Computed values

- the gas-phase ligand exchange Mo(N(CH3)2)4 + SiH2I2 → Mo(N(CH3)2)3I + SiH2IN(CH3)2: ωB97X-D3(BJ) interatomic distance R(Mo-I) of the newly created bond in the first product 2.64 Å, Mayer bond order of the first product's new molybdenum–iodine bond 1.00, Hirshfeld charge of Mo in the first product 0.56 e, length of the newly formed Si–N bond in the second product 1.70 Å, Si–N Mayer bond order in the second product (new bond) 1.20, Hirshfeld atomic charge of Si in the second reaction product 0.32 e
- Ni2Al3 [P-3m1, trigonal], decohesion between adjacent (10-10) planes, D513 structure, cut between atomic planes 1.16 Å apart, with Al outermost on one side and Ni and Al on the other, reconstructed in a cell of 6.30 × 6.30 Å at 101°: RPBE on rescaled r2SCAN geometries (remark: not checked against measurements) ideal work of separation to form two relaxed surfaces in the most favorable configuration found with r2SCAN 3.21 J/m^2
- the gas-phase ligand exchange WHCl4 + BH3 → WH2Cl3 + BH2Cl: ωB97M-V//ωB97X-D3(BJ) (remark: not checked against measurements; a structure keeps a stray imaginary mode; strong spin-orbit coupling is left out) enthalpy change from reactants to products at 298 K -27.5 kJ/mol, reaction free energy ΔG at 100 °C and 1 bar -37.6 kJ/mol, reaction free energy ΔG at 200 °C and 1 bar -40.3 kJ/mol, reaction free energy ΔG at 300 °C and 1 bar -42.9 kJ/mol, reaction free energy ΔG at 400 °C and 1 bar -45.5 kJ/mol
- amorphous GeS2, reaction Ge-S + H2S → Ge-SH + H-S of one molecule with one Ge-S bond, at one 2.26 Å bond picked as typical, with the attacked Ge bonded to 4 S, and the leaving S to 2 Ge at an angle of 82° to the bond: r2SCAN+rVV10 (remark: not checked against measurements; a learned potential made the glass) ΔE(free molecule + empty glass → pre-reaction complex) 0.74 eV
- amorphous GaZnO_x (Ga/Zn = 1/1), Ga atom (bonded to 4 O; 3.46 Å from the defect) at an O vacancy holding one H (charge +1; as H on metal; the missing O was bonded to 1 Ga and 3 Zn; nearest metals Zn at 1.7 Å, Zn at 2.0 Å, Ga at 2.1 Å, Zn at 2.9 Å and Ga at 3.4 Å): r²SCAN (remark: not checked against measurements; a learned potential made the glass; without the cell's charged background, about 0.2 eV higher per unit of positive charge; with the core hole its sign may differ) ΔE_B(Ga 1s, initial state) with respect to the pristine-film Ga average 0.23 eV, ΔE_B(Ga 1s, initial state) with respect to the same site in the defect-free cell 0.09 eV
- Ge dangling bond (backed by three Si) with added Cl near the interface of SiO2 on relaxed Si0.75Ge0.25(001), located in Si0.75Ge0.25, interface 2 at a distance of 0.6 Å: r²SCAN (remark: one site in one model; the site was built around H, so may be tight; a lower structure may be missing; not checked against measurements) detachment energy of chlorine as a free atom, with the charge state staying at 0 3.25 eV, binding energy of Cl in the p-type limit (E_F at the Si0.75Ge0.25 VBM, free-atom reference, positive if bound) 3.25 eV, Cl binding energy E_b (free-atom reference, positive if bound, E_F at Si0.75Ge0.25 midgap) 2.98 eV, BE w.r.t. free Cl atom (positive = bound, E_F at Si0.75Ge0.25 CB edge) 2.65 eV
- molybdenite (molybdenum disulfide) [P63/mmc, hexagonal], sulfur-site fluorine complexed with sulfur-site selenium, 2H polytype, at the measured lattice, charge +1, atom: F with 3 Mo at 2.21 Å and 1 S at 2.80 Å, part of the defect: r²SCAN QTAIM atomic charge of F in the ground state -0.71 e
- the gas-phase oxidative addition IrH(CO)3 + SiH2Cl2 → IrH(SiH2Cl)Cl(CO)3: ωB97X-D3(BJ) first reactant's Hirshfeld charge on iridium -0.10 e, R_Si–Cl (reacting bond in reactant 2) 2.04 Å, MBO(Si–Cl) for the reacting bond in the second reactant 1.18, Si Hirshfeld charge (reactant 2) 0.35 e
- ruthenium monosilicide [Pm-3m, cubic], vacancy-mediated osmium diffusion, Ru-site substitutional–vacancy pair, vacancy also on the Ru site: r²SCAN Q_B(Os, TS) from Bader charge analysis -1.32 e, transition-state osmium magnetic moment 0 μ_B, saddle-point relaxation volume 3.6 Å³, minimum Os-Si distance at the transition state 2.32 Å
- bulk diffusion of Zr in Mo: RPBE (remark: the same calculation in r2SCAN missed its lab check) activation energy of diffusion, E_a, with any defect formation energy included 3.90 eV
- vacant oxygen site near the boundary between amorphous SiO2 and the (-201) face of β-phase Ga2O3, 5.1 Å into the amorphous SiO2 from interface 1, total charge 0, reaction: Si-Si + a free H atom → Si• + H-Si, or a bridge of H: r²SCAN (remark: one path at one site in one model; not checked against measurements) saddle-point energy relative to the neutral site and a free H atom 0.04 eV, final-state energy relative to the neutral site and a free H atom -1.26 eV
- SnCl2 + AlH(CH3)2 → SnHCl + Al(CH3)2Cl (gas-phase ligand exchange): ωB97X-D3(BJ) molar reaction entropy Δ_rS at T = 298 K and p = 1 bar 0.9 J/(mol K), ZPE correction to ΔH_rxn -0.5 kJ/mol